Simulation summary

Formula; Symmetry; Case; Theory; Result
P63/mmc BaNiO3(11-20) on F-43m CdTe(110); -; -; r²SCAN+rVV10 with HSE06 band edges; "valence offset (film less substrate) -1.35 eV; conduction offset (film less substrate) 0.551 eV"
BeB₁₂N₂; C2/c; partner: Ag(001); r²SCAN+rVV10; work of adhesion to Ag(001) by r2SCAN+rVV10 2.62 J/m²